{"formula": "RbCr4O8", "sg": "I4/m", "xc": "r2SCAN+U", "quadrupole coupling size (Cr) [MHz]": 15.0, "highest NQR line (Cr) [MHz]": 8.61}
{"formula": "S4At2O15", "sg": "P1", "xc": "r2SCAN+rVV10", "volume [Å³/atom]": 14.3}
{"formula": "Ga₆Y₂Ba", "sg": "P6/mmm", "xc": "r2SCAN meta-GGA", "mean Bader charge (Ba) [e]": 1.16, "mean Bader charge (Y) [e]": 1.67, "mean Bader charge (Ga) [e]": -0.75}
{"formula": "Bi2(SO4)3", "sg": "R-3c", "xc": "HSE06 hybrid DFT", "computed least direct gap [eV]": 5.38, "computed band gap with spin-orbit coupling [eV]": 4.17, "computed least direct gap with spin-orbit coupling [eV]": 4.17}